First-principles data

r2SCAN+rVV10 run on monoclinic (P21/c) Hf0.5Zr0.5O2 with Ge on 6.25% of the cation sites, clamped to the polar phase's (001) plane at +3% biaxial strain, in its own lowest orientation, one quasi-random Hf15Zr15Ge2O64 cell finished: effective coordination number of Ge = 5.1, mean bond length around Ge = 1.902 Å, effective coordination number of Hf = 6.4, mean bond length around Hf = 2.125 Å, effective coordination number of Zr = 6.4, mean bond length around Zr = 2.135 Å